Computed values

Calculations on the (0001) ErPm3 surface (P63/mmc, hexagonal) with r²SCAN yield a surface energy of 0.91 J/m².